Simulation summary

At the DD-PBE0 on HSE06 geometries level, a complex of the Si vacancy and interstitial H in β-SiC (3C polytype, charge 0, spin 3/2, about C3v symmetry, nucleus: C with 3 Si at 1.85 Å, with the most spin, mean of 3 alike) (remark: a state with opposed spins is lower; not HSE06's ground state) shows a ¹³C Fermi contact term a of 30.8 MHz, a dipolar ¹³C hyperfine coupling constant T (A∥ = a_iso + 2T) of 21.0 MHz and a spin density integrated over the atom's Voronoi cell of 0.717 electrons.